{"formula": "cubic V2ZrO7", "sg": "Pa-3", "case": "Bi(Zr), 1 in 4", "xc": "r2SCAN+D3(BJ)-ATM", "substitutional energy [eV]": 8.9}
{"formula": "trigonal Na6OTe2(10-10)", "sg": "P-3m1", "case": "11.8 Å film", "xc": "HSE06", "calculated energy band gap [eV]": 2.0}
{"formula": "monoclinic Cu2NiCo3", "sg": "Pm", "xc": "EAM (force field)", "VRH shear modulus G [GPa]": 66.37, "Hill-averaged Young's modulus [GPa]": 175.1, "Poisson's ratio ν_H in the Hill approximation": 0.319, "v_L (polycrystal) [km/s]": 5.307, "polycrystalline transverse sound velocity [km/s]": 2.734, "Θ_D (elastic) [K]": 406.2}
{"formula": "tetragonal Au4Mn3", "sg": "I4/mmm", "xc": "r2SCAN", "remark": "not the ground state; without LO-TO splitting", "maximum zone-center phonon frequency (no LO-TO splitting) [1/cm]": 211}
{"formula": "monoclinic MnAg3F7(010)", "sg": "Cm", "case": "3.5 Å film", "xc": "HSE03", "remark": "doubtful: this k-mesh is coarse for a metal", "IP [eV]": 7.4}
{"formula": "Sc2Cu2Sn", "sg": "P4/mbm", "case": "(100) surface, 10.6 Å film", "xc": "r2SCAN", "surface energy γ [J/m2]": 1.5}
{"formula": "tetragonal Sn4Pd3IrCa2", "sg": "P-4m2", "case": "Bi(Sn) (site 1 of 3), 1 in 16", "xc": "r2SCAN", "substitutional energy [eV]": 0.6}
{"formula": "orthorhombic In4PtSr", "sg": "Cmcm", "xc": "r2SCAN+SOC", "calculated energy band gap [eV]": 0.0}
{"formula": "monoclinic Zn4HgS4Se", "sg": "Cm", "case": "neutral Vac(Zn) (site 4 of 4), 30-atom cell", "xc": "r2SCAN", "mean outward displacement of first-shell atoms from the defect site [Å]": 0.049, "largest host-atom relaxation distance [Å]": 0.097}
{"formula": "monoclinic GaZn2Rh(010)", "sg": "P2_1/m", "case": "8.3 Å film", "xc": "r2SCAN", "surface energy γ [J/m2]": 1.3}
{"formula": "rhombohedral TiSrO3(11-20)", "sg": "R-3", "case": "5.4 Å film", "observed": "bulk TiSrO3 (perovskite): band gap 3.2 eV (approximate value)", "xc": "HSE06", "calculated energy band gap [eV]": 5.1}
{"formula": "tetragonal CdAlPd6", "sg": "P4/mmm", "xc": "LAK", "remark": "doubtful: it includes the strain energy of another functional's geometry", "mixing energy relative to Pd3Cd and Pd3Al in the Pm-3m structure [meV atom⁻¹]": 1.517}
{"formula": "tetragonal TiLaGe(100)", "sg": "P4/nmm", "case": "6.2 Å film", "xc": "HSE12s", "remark": "doubtful", "magnetic moment per atom [μ_B/atom]": 0.3}
{"formula": "monoclinic Sn2Si5C", "sg": "Pm", "xc": "HSE06", "remark": "doubtful: it includes the strain energy of another functional's geometry", "heat of formation [eV atom⁻¹]": 0.3}
{"formula": "tetragonal Co2CaP2(100)", "sg": "P4/nmm", "case": "15.4 Å film", "xc": "HISS", "work function φ [eV]": 3.8}
{"formula": "orthorhombic W2NbGe2Si4", "sg": "Fmm2", "case": "Mn(Nb), 1 in 4", "xc": "r2SCAN+rVV10", "electronic DOS in a window of about ±0.4 eV centered on the Fermi energy [states/eV per atom]": 0.214}
{"formula": "Ag2RbCl3", "case": "slab model of the (010) surface, about 8 Å thick (on the ordered crystal's own axes)", "xc": "LDA", "CBM depth below vacuum [eV]": 3.9}
{"formula": "monoclinic Sc6PTe3Se2", "sg": "C2/m", "xc": "r2SCAN", "cell parameter a [Å]": 6.878, "cell parameter along the b axis [Å]": 11.93, "lattice parameter c [Å]": 7.002}
{"formula": "rhombohedral W2Ba3O9", "sg": "R-3c", "case": "Gd(W), 1 in 4", "xc": "PBEsol", "cell parameter a [Å]": 10.46, "lattice parameter c [Å]": 13.26, "doped-site bond distance d_avg, averaged over the 3 nearest neighbours [Å]": 2.208, "per-atom volume change ΔV/V_0 [%]": 3.090}
{"formula": "monoclinic GeBiSbSe4", "sg": "Pm", "xc": "GLLB-SC", "calculated energy band gap [eV]": 0.4}
{"formula": "tetragonal Zn4Pd3Mn", "sg": "P4/mmm", "xc": "PBEsol+DMFT", "maximum PM-phase persistent d-shell moment [μB]": 3.248, "maximum instantaneous local moment of a d shell [μB]": 3.417}
{"formula": "triclinic W3Nb4", "sg": "P1", "case": "neutral W(Nb) (site 2 of 4), 35-atom cell, W-rich", "xc": "r2SCAN", "defect formation energy [eV]": -0.1}
{"formula": "Mg8Bi", "sg": "I4/mmm", "case": "(100) surface, 9.7 Å film", "xc": "HSEsol+SOC", "remark": "doubtful: it includes the strain energy of another functional's geometry", "surface energy γ [J/m2]": 0.7}
{"formula": "tetragonal Al5Ni2Ta(100)", "sg": "I4/mmm", "case": "5.9 Å film", "xc": "PBEsol", "electronic DOS in a window of about ±0.2 eV centered on the Fermi energy [states/eV per atom]": 0.449}
{"formula": "cubic Li8SO3", "sg": "Pm-3m", "xc": "optB88-vdW", "heat of formation [eV atom⁻¹]": -1.8}
{"formula": "monoclinic Cd3AsCl2Br", "sg": "Pm", "case": "S(Cl) (2-fold site), 1 in 8", "xc": "r2SCAN", "cell parameter a [Å]": 7.132, "cell parameter along the b axis [Å]": 4.265, "lattice parameter c [Å]": 7.555, "doped-site bond distance d_avg, averaged over the 2 nearest neighbours [Å]": 2.377, "per-atom volume change ΔV/V_0 [%]": -2.236}
{"formula": "Fe3CoPt4", "sg": "P4/mmm", "case": "(110) surface, 7.6 Å film", "xc": "HISS", "remark": "doubtful: the cells may be in different spin or electronic states, so their differences needn't come from the stated change", "work function φ [eV]": 4.7}
{"formula": "orthorhombic SnZrS4(110)", "sg": "Imma", "case": "7.7 Å film", "xc": "PBEsol", "CBM depth below vacuum [eV]": 5.3}
{"formula": "monoclinic Mo2Ta5(001)", "sg": "C2/m", "case": "14.3 Å film", "xc": "PBEsol", "calculated energy band gap [eV]": 0.0}
{"formula": "orthorhombic CuAsSe2", "sg": "Pnma", "case": "Mn(Cu), 25% Mn", "xc": "rVV10", "remark": "doubtful: the moment doesn't fit the electron count, so bands are partly filled on this k-mesh", "calculated energy separation between the highest filled and lowest empty states [eV]": 0.000}
{"formula": "wurtzite ZnO", "sg": "P63mc", "case": "H substituting for O, 1 in 24", "observed": "undoped ZnO (adamantine, P63mc): band gap 3.3 eV (300 K)", "xc": "HSE06", "calculated maximum bandgap in the neighbourhood of the Fermi energy [eV]": 2.712, "calculated energy separation between the highest filled and lowest empty states [eV]": 0.000}
{"formula": "tetragonal Zn2Ca3Sr(101)", "sg": "P4/mmm", "case": "14.3 Å film", "xc": "r2SCAN+D3(BJ)-ATM", "work function φ [eV]": 3.0}